Compound	Symmetry	Case	Functional	Remark	Result
In-Zn-O in the amorphous phase (In:Zn at. ratio 5:1)	-	Zn atom (neighbours O at 2.02, 2.03, 2.05, 2.08 and 2.12 Å; nearest metal Zn at 2.92 Å; 3.69 Å from the defect) at interstitial H (charge +1; as a hydroxyl; nearest metals In at 2.7 Å, Zn at 2.7 Å, In at 2.8 Å, In at 2.9 Å and In at 3.2 Å)	r2SCAN meta-GGA	such values missed their lab check; a learned potential made the glass; includes a lasting rearrangement of the glass	quadrupole coupling C_Q of ⁶⁷Zn 19.7 MHz; field-gradient asymmetry η 0.27
trigonal W₂C	P3̄1m	vacancy-assisted Cr migration, W-site substitutional–vacancy pair, vacancy also on the W site	PBEsol on r2SCAN geometries	-	magnetic moment of Cr (in the lowest state) 0 μB
monoclinic HfO₂	-	Ti substitutional on Hf neighboring a Zr substitutional on Hf (TiHf–ZrHf), charge -2, spin 1, about C1 symmetry, nucleus: Zr with 7 O at 1.96 to 2.31 Å, part of the defect, 3.91 Å from the atom with the most spin	HSE06 hybrid DFT	hardly checked against measurements for such a metal; the isotropic part is numerically unsure by about 3 MHz; the isotropic part lacks core polarization	principal ⁹¹Zr hyperfine value (smallest in size) 1.10 MHz; principal ⁹¹Zr hyperfine value (middle in size) 1.34 MHz; principal ⁹¹Zr hyperfine value (largest in size) 2.48 MHz
single adatom of Al at a step of type A (square microfacet) on Zr(0001)	-	-	transition-state theory on RPBE with PBEsol's prefactor	the same calculation in r2SCAN+rVV10 missed its lab check on barriers; the program warned about an electronic state; the slab's magnetism may be an artefact	rate per path of descending the step by a hop (25 °C) 2.2e-06 s⁻¹; rate per path of descending the step by a hop (100 °C) 0.011 s⁻¹; rate per path of descending the step by a hop (250 °C) 180 s⁻¹; rate per path of descending the step by a hop (400 °C) 38000 s⁻¹
cubic CoSi₂	Fm3̄m	rhodium atoms randomly occupying cobalt lattice sites, c = 12.1/100 per lattice site, or 36% relative to Co sites only	DFT (PBEsol)	-	shortest distance from Rh to the nearest Rh 3.08 Å; shortest distance from Rh to the nearest Co 3.50 Å; shortest distance from Rh to the nearest Si 2.34 Å; shortest distance from Co to the nearest Co 3.63 Å; shortest distance from Co to the nearest Si 2.22 Å; shortest distance from Si to the nearest Si 2.44 Å
bond scission in RhCl(CO)2* to give RhCl(CO)* and CO* on the RhAl(110) slab terminated by Al and Rh and precovered with rhodium at 15.8 atoms/nm²	-	A = 1.01 nm²	r2SCAN+rVV10//rev-vdW-DF2	the same calculation in rev-vdW-DF2 missed its lab check on clean surfaces' barriers; the surface itself rearranges	activation barrier from the adsorbed reactant 0.22 eV; energy of the transition state relative to the gas-phase reactant -4.32 eV
a-InGaZnO₄ (cooling rate 3 K/ps)	-	O atom (bonded to 2 In and 2 Zn; to 2 In and 1 Zn without the defect; 2.98 Å from the defect) at an O vacancy with one H 3.7 Å away (charge -1; as H on metal; the missing O was bonded to 1 In, 1 Ga and 2 Zn; the metals nearest to the vacant site are Ga at 1.2 Å, Ga at 1.7 Å, Ga at 2.8 Å, Zn at 3.0 Å and In at 3.3 Å)	LAK on r2SCAN geometries	such values missed their lab check; a learned potential made the glass; it may ionize in a larger cell; metals trap two of the electrons, and in HSE06 such forms are almost never as stable as charge +1	quadrupole coupling C_Q of ¹⁷O 2.53 MHz
(0001)-oriented GaN with NH₂ (θ = 0.75) and NH₃ (θ = 0.25) preadsorbed on separate top Ga atoms, plus HCl adsorbed at an areal density of 3.8 × 10¹⁴ cm⁻²	-	1.05 nm² supercell	r2SCAN+rVV10	a rebuilt layer, which a real surface needn't reach; the polar slab has an unscreened field	number of broken back bonds in the cell 3
m-ZrO₂	-	La substitutional on Zr neighboring a Ta substitutional on Zr (LaZr–TaZr), most stable configuration of each charge state	HSE06 hybrid DFT	not checked against measurements	transition level above valence band (0/-1) 4.76 eV; pressure coefficient of the transition level's height above the valence band (0/-1) 7 meV/GPa; pressure coefficient of the transition level's depth below the conduction band (0/-1) -11 meV/GPa
an extra He atom in amorphous TaN	-	in one cell, at the most stable site, with nearby atoms N 2.36, N 2.40, N 2.48, N 2.53, N 2.57, N 2.63, Ta 2.81, Ta 2.81, Ta 2.89, Ta 3.00, Ta 3.08, Ta 3.13, Ta 3.22, Ta 3.36, Ta 3.36, Ta 3.37 Å away, without zero-point energy	r2SCAN meta-GGA	not checked against measurements; a learned potential made the glass	solution energy at the most stable site (per atom, from He gas) 0.56 eV
Cd occupying Al lattice sites at the Σ7 (321)[1̄11] symmetric tilt grain boundary in fcc Al	-	0.30 nm² of boundary per Cd atom, tensile test along the boundary normal at T = 0 K, in-plane lattice constants held fixed, 52-site bicrystal, shortest in-plane dimension 4.9 Å, boundary separation 14 Å	DFT (PBEsol)	not checked against measurements	change in the ideal tensile strength from the clean boundary's -16.8 %
the reaction HCHO* → CH2* + O* on Mo(110) precovered with 2.3 acac per nm²	-	1.75 nm² cell, acac: acetylacetonate	optB88-vdW//rev-vdW-DF2	not checked against measurements; the layer rearranges into a lower form than its reference; the layer has a lower arrangement that the search missed	reaction energy (each species adsorbed separately) -1.67 eV